Calculated properties

rhombohedral lanthanum aluminium oxide, Zn-on-Al substitution, most stable geometry for each charge state
functional: HSEsol
remark: rough, as the host's stress is far from linear; the supercell may bias an open shell's anisotropy; not checked against measurements
lowest principal value of the elastic dipole (positive if it expands the crystal) (charge +1, Fermi level at the valence band top): 3.8 eV
middle principal value of the elastic dipole (positive if it expands the crystal) (charge +1, Fermi level at the valence band top): 9.7 eV
highest principal value of the elastic dipole (positive if it expands the crystal) (charge +1, Fermi level at the valence band top): 12.9 eV

polar orthorhombic ZrO₂ (space group Pca2_1) with 6.25% of the cations replaced by Sc and 3.12% of the anions replaced by Cl, fully relaxed at zero stress, one Zr₃₀Sc₂O₆₂Cl₂ special quasirandom structure, uniform switching path that exchanges the polar and spacer layers
functional: r²SCAN+rVV10
remark: not checked against measurements
switching barrier: 63.4 meV per formula unit
energy of the reversed state relative to the start, with the dopants left in place: 61.1 meV per formula unit
spontaneous polarization (half the charge switched along c): 43.3 μC/cm²

F-43m AlSb containing 5.4×10²⁰ cm⁻³ of Si_Al defects (3.12% of Al sites), periodically repeated neutral impurity, at the pure host's r2SCAN+rVV10 lattice constants, SOC not included
functional: HSE06 on r²SCAN geometries
remark: not checked against measurements; one dopant per cell can't show mixed charge states
number of free carriers per dopant in the host's bands: 0.00

N₂H₄(ads) → 2 NH₂(ads) on Mo(321) with 6.3 preadsorbed I atoms per nm², A = 1.11 nm²
functional: optB88-vdW//rev-vdW-DF2
remark: the same calculation in rev-vdW-DF2 missed its lab check on clean surfaces' barriers; the barrier may be too high, as the path starts above the reactants' lowest state
activation barrier from the adsorbed reactant: 0.83 eV
reverse activation barrier from the separately adsorbed products: 3.49 eV
energy of the transition state less that on the clean surface, both relative to the gas: 1.09 eV

gas-phase oxidative addition of H₂S to the acetylacetonate complex Rh(C₂H₄)(acac), yielding RhH(C₂H₄)(acac)(SH), acac: acetylacetonate
functional: PBE0-D3(BJ)//ωB97X-D3(BJ)
remark: the same calculation in ωB97M-V missed its lab check on transition metals' reaction enthalpies
reaction enthalpy at 298 K: -111.0 kJ/mol

β-Si3N4(0001) with 6.0 NH2 and 6.0 NH per nm², reaction Si-N-H* + BCl3 → Si-N-BCl2* + HCl (next cycle's ligand exchange; following N-H* + SiCl4 → N-SiCl3* + HCl and then N-SiCl3* + NH3 → N-SiCl2(NH2)* + HCl and then N-SiCl2(NH2)* + NH3 → N-SiCl(NH2)2* + HCl and then N-SiCl(NH2)2* + NH3 → N-Si(NH2)3* + HCl; the grafted Si is bonded to one NH of the surface), 1.50 nm² cell
functional: transition-state theory on rev-vdW-DF2//r²SCAN+rVV10
remark: r2SCAN+rVV10 missed its lab check on barriers; the products lie above the transition state
log10 of the rate constant of crossing the barrier in s⁻¹ (from the adsorbed state, 100 °C): 0.4
log10 of the rate constant of crossing the barrier in s⁻¹ (from the adsorbed state, 200 °C): 3.1
log10 of the rate constant of crossing the barrier in s⁻¹ (from the adsorbed state, 300 °C): 4.9
log10 of the rate constant of crossing the barrier in s⁻¹ (from the adsorbed state, 400 °C): 6.1

gamma-indium(II) selenide, Li interstitial, dopant-favourable growth limit, μ_Li − μ_Li(elemental) = -1.49 eV
functional: r²SCAN+rVV10 with HSE06 band edges + a hydrogenic model with r²SCAN's band mass
remark: a lower state may be missing; not checked against measurements
formation energy with Fermi level at valence band top (charge 0): 0.65 eV

α-cristobalite SiO₂(101) slab bearing 4.9 NH₂ per square nanometer of surface, band of the Si-N stretch of NH2 bonded to Si (3 modes per cell) at the reacting site before the step N-H* + Hf(NEtMe)4 → N-Hf(NEtMe)3* + HNEtMe, simulation cell of 1.6 nm²
functional: r²SCAN+rVV10
remark: such values missed their lab check in r2SCAN+rVV10; one of several forms of this termination
harmonic wavenumber (intensity-weighted mean): 891 cm-1
harmonic wavenumber with D in place of H: 848 cm-1

an extra P atom in amorphous TiB2, relaxed from the largest voids, mean over sites
functional: RPBE on r²SCAN geometries
remark: not checked against measurements; a learned potential made the glass; the glass settled further at some sites; an estimate, as the glass settled further at some sites
solution energy (against bulk P): -0.02 eV

gaseous PbCl4, name: lead tetrachloride
functional: G0W0@ωB97X-D3(BJ)//ωB97X-D3(BJ)
remark: not checked against measurements
binding energy of occupied level 2 (counted from the highest, with levels of like energy grouped): 12.7 eV
binding energy of occupied level 3 (counted from the highest, with levels of like energy grouped): 14.1 eV
binding energy of occupied level 4 (counted from the highest, with levels of like energy grouped): 18.3 eV
binding energy of occupied level 5 (counted from the highest, with levels of like energy grouped): 25.4 eV
binding energy of occupied level 6 (counted from the highest, with levels of like energy grouped): 26.3 eV

AlN(0001) with 75% OH and 25% H₂O on the top-layer Al sites, Zr atom (bonded to 4 Cl, and to 3 O of the surface) of intact adsorbed ZrCl4, surface concentration Γ = 1.00 nm⁻²
functional: r²SCAN on r²SCAN+rVV10 geometries
remark: the slab has an unscreened polarization field; the surface is metastable, as it has a lower form; partly dissociated, with a bond stretched by over 18%; a bond of the surface opens
Bader charge of Zr (ground state): 2.54 e
Bader charge of Zr (with the core hole, counting its charge): 2.49 e
adsorbate's gain of Bader electrons with the core hole (which overstates the charge transfer): 0.35

perovskite SrZrO₃ with 4 Zr replaced by Hf in a supercell of 8 formula units, single SQS, zero stress, space group P-1
functional: DFT (PBEsol)
remark: not checked against measurements
lowest zone-center optical phonon (40-atom cell, no LO-TO splitting): 67 cm-1
highest zone-center optical phonon (40-atom cell, no LO-TO splitting): 794 cm-1